Simulation summary

Q: What does r2SCAN give for potassium chromium telluride (K3CrTe3) (space group P63/mcm)?
A: The volume is 39.1 A^3/atom.

Q: What does r2SCAN give for niobium phosphide (NbP2) (space group Cmc21) (no spin)?
A: The volume is 16.2 A^3/atom.

Q: What does r2SCAN give for K3AlSb2O6 (space group P-3m1)?
A: The volume is 16.1 A^3/atom.

Task: estimate the r2SCAN result for PNH2Br3 (space group P1).
Answer: volume 23.5 A^3/atom